DFT results

## HgSnS in P21/m, (010) surface, 6.0 Å film
rMS-RPBEl results
remark: doubtful
electron affinity: 3.81 eV

## Rb4NiO4 in C2/m, (010) surface, 6.3 Å film
r2SCAN meta-GGA results
electron affinity: 0.60 eV

## Pb4S3Se in #59, (001) surface plane, 16.8 Å slab
MS0 results
electron affinity: 3.52 eV

## MgCN2 in R-3m, (10-10) surface, 4.7 Å film
r2SCAN+rVV10 results
electron affinity: 3.59 eV

## BiSO3F in #11, (010) surface plane, 10.6 Å slab
HSE06 hybrid DFT results
electron affinity: 2.98 eV

## Hg3STe2 in Imm2, (100) surface, 6.7 Å film
DFT (PBEsol) results
electron affinity: 4.29 eV

## ScAlN2 in #129, (101) surface plane, 11.5 Å slab
HSEsol results
electron affinity: 2.51 eV

## AlSiP3 in #62, (001) surface plane, 6.1 Å slab
r2SCAN meta-GGA results
electron affinity: 3.91 eV

## In2Ga2BAs5 in #160, (11-20) surface plane, 4.0 Å slab
r2SCAN meta-GGA results
electron affinity: 3.68 eV

## AsP5, Sb substituting for P (site 2 of 5) in a sheet, substituted fraction x = 1/25
DFT (PBEsol) results
remark: doubtful
electron affinity: 4.19 eV

## Hf3SnS8 in #10, 2D sheet, layer count 2
rev-vdW-DF2 results
electron affinity: 5.86 eV

## TeAsI in #11, 2D sheet, layer count 3
rVV10 results
electron affinity: 4.62 eV